{"compound": "W thermal ALD on W(110) with WCl6 as the precursor and NH3 as the co-reactant", "system": "doses: 10 Pa for 2 s then 100 Pa for 10 s, with 5 s purges", "method": "a mean-field microkinetic model on rev-vdW-DF2 (worse than guessing on published processes)", "remark": "this model missed its lab check; saturation is unsure, as dense layers rebuild the surface; no growth of W; that may be false, as this functional puts deposition too far uphill", "net W atom uptake per ALD cycle at 300 °C [atoms/nm²]": 0.00, "net W atom uptake per ALD cycle at 400 °C [atoms/nm²]": 0.00}